When C incorporated on the O sublattice in monoclinic zirconium(IV) oxide (P21/c, monoclinic) (charge +2, spin 1, on the O site with 3 Zr at a mean 2.09 Å, about C1 symmetry, nucleus: Zr with 6 O at 2.03 to 2.19 Å and 1 C at 2.40 Å, 2.4 Å from the atom with the most spin) is calculated with PBEsol on HSE06 geometries (remark: this charge is never the stable one; the ground state is unsure; the isotropic part lacks core polarization), the ⁹¹Zr anisotropic hyperfine coupling constant b (A∥ = a + 2b) is -5.52 MHz.
When Al incorporated on the Zr sublattice in HfZrO4 (hafnium zirconate) (Pc, monoclinic) (polar orthorhombic phase, Hf and Zr in alternate (001) planes, charge +1, spin 1, about C1 symmetry, nucleus: Zr with 7 O at 2.00 to 2.51 Å, 2.51 Å from the atom with the most spin) is calculated with HSE (remark: a lower, rearranged state exists; the isotropic part lacks core polarization), the ⁹¹Zr anisotropic hyperfine coupling constant b (A∥ = a + 2b) is -0.13 MHz.